Within r2SCAN, the 193Ir Mössbauer spectrum of IrPdGa2 (space group P4/mmm) is found to have an isomer shift at Ir nuclei with respect to a metallic Ir absorber of -0.82 mm/s.

The 193Ir Mössbauer spectrum of Zr3NiIrCuAl3 (space group P-6) was studied in r2SCAN, where its isomer shift at Ir nuclei with respect to a metallic Ir absorber equals 2.10 mm/s.

Within r2SCAN, the 193Ir Mössbauer spectrum of Zr3Ir2Zn (space group P4/mmm) is found to have an isomer shift at Ir nuclei with respect to a metallic Ir absorber of 1.68 mm/s.

The 193Ir Mössbauer spectrum of Sc2IrGa (space group P4/mmm) was studied in r2SCAN, where its isomer shift at Ir nuclei with respect to a metallic Ir absorber equals 1.25 mm/s.